With r²SCAN, we obtain for Sc2InGa3N6 (space group P-3m1) a theoretical lowest direct band-gap energy E_dir of 2.191 eV. With HSE06, we obtain for Y2SiS (space group I4_1/amd) an average DOS within approximately ±0.2 eV of the Fermi level of 0.119 states/eV per atom. Calculations on Ti3VCN3 (space group Pmm2) with TM yield an average DOS within approximately ±0.2 eV of the Fermi level of 0.437 states/eV per atom. With r²SCAN, we obtain for epsilon-Cu3Sn (space group Pmmn) (biaxial ε∥ = +1.6%, (001) plane) a frequency of the lowest Γ-point optical mode (negative values denote imaginary frequencies) of 92.04 1/cm. With PBEsol, we obtain for BeAl2Te3Se (space group P1) an incompressibility of 40 GPa. Calculations on Si5GeSn4 (space group R3m) with r²SCAN-L (remark: doubtful: it includes the strain energy of another functional's geometry) yield a heat of formation of 0.12 eV atom⁻¹. Calculations on SrAgSCl (space group P4/nmm) with HSE06 yield a theoretical bandgap of 2.15 eV. Calculations on Cs2MgCl4 (space group I4/mmm) with r²SCAN yield a heat of formation of -2.28 eV atom⁻¹.